Si(111)-H surface, reaction SiHSiH3(g) + H* → SiH2(SiH3)* (insertion in a surface bond) at a surface Si atom, 1.15 nm² cell / r²SCAN+rVV10 (remark: not checked against measurements; a structure isn't fully relaxed) / product energy referenced to the separated reactants: -3.01 eV
amorphous 1:3:2 indium-gallium-zinc oxide, O atom (bonded to 1 In and 2 Ga; to 1 In, 2 Ga and 1 Zn without the defect; 3.78 Å from the defect) at an O vacancy holding one H (charge -1; as H on metal; the missing O was bonded to 2 Ga and 1 Zn; nearest metals Zn at 1.2 Å, Ga at 1.8 Å, Ga at 2.2 Å, Zn at 3.1 Å and Zn at 3.6 Å) / LAK on r²SCAN geometries (remark: such values missed their lab check; a learned potential made the glass; metals trap two of the electrons, and in HSE06 such forms are almost never as stable as charge +1; includes a lasting rearrangement of the glass) / C_Q(¹⁷O): 3.71 MHz